compound, space group, system, functional, remark, result
(0001) surface of β-Si₃N₄ terminated by NH₂ (6.0 nm⁻²) and NH (6.0 nm⁻²), -, "etch step (*N)2(*NH)Si(CF3) + HF(g) → (*N)2SiF(CF3) + *NH2 (HF breaking the Si-N back bond (to *NH)), 1.50 nm² cell", rev-vdW-DF2//r2SCAN+rVV10, r2SCAN+rVV10 missed its lab check on barriers; a higher saddle may lie on the way; the path runs on past a lower adduct, barrier height ΔE‡ above the adsorbed pre-reaction complex 2.02 eV
alpha-aluminum(III) oxide, No. 167, "Mo substituting for Al (Mo_Al), net spin 0 μB at charge +3 and 1 μB at charge +2", DFT-r2SCAN, such values missed their lab check, "ΔE_rel at q = +3, initial geometry q = +2 1.06 eV; S (q = +3, from the q = +2 geometry) 14; effective vibrational quantum ħΩ at charge +3 along the generalized coordinate Q between charge states +3 and +2 67 meV; ΔE_rel at q = +2, initial geometry q = +3 1.10 eV; S (q = +2, from the q = +3 geometry) 14; effective vibrational quantum ħΩ at charge +2 along the generalized coordinate Q between charge states +3 and +2 68 meV"